Calculated properties

[DFT-PBEsol] O6 Pb1 Sc2 Zr1 (P2₁/c), on the lattice of CaSc2ZrO6: calculated minimum direct band gap = 1.142 eV
[DFT (LDA)] Ge2 Hf1 O8 Si1 (Pmmm), +1% uniaxial strain along [001]: calculated minimum direct band gap = 1.269 eV